According to r2SCAN, TbAu2Al2 (P4/nmm) has a real part of the dielectric function at 633 nm of -5.9 and an ε″(633 nm) of 11.
At the r2SCAN+rVV10 level, C₁₃H₁₄Co (Pc) shows an E_form of 0.01 eV/atom.